Calculated properties

compound & symmetry & system & functional & distance from P to O (the 3 nearest O) [Å] & stretching force constant between P and O (the 3 nearest O) [eV/Å²] & distance from P to Mg (the nearest Mg) [Å] & stretching force constant between P and Mg (the nearest Mg) [eV/Å²] \\
\hline
magnesium oxide (MgO) & Fm-3m & phosphorus in an interstitial position, charge state +3 & r²SCAN & 1.61 & 22.2 & 2.18 & 18.3 \\